DFT results

- WRuN₂ (Pmm2, no. 25): PET-OMat-S (machine-learned potential) (remark: without LO-TO splitting) highest zone-center phonon frequency 494 cm⁻¹
- fluorite-type CoSi2 (Fm-3m), +1.5% shear strain between [001] and [110]: LDA (remark: without LO-TO splitting) highest zone-center phonon frequency 352 cm⁻¹
- TaSbO₅ (Pm, no. 6), -4.5% biaxial strain parallel to (001), zero out-of-plane strain: GGA-PBEsol (remark: without LO-TO splitting) highest zone-center phonon frequency 933 cm⁻¹
- B2 osmium monosilicide: GGA-PBEsol (remark: without LO-TO splitting) highest zone-center phonon frequency 249 cm⁻¹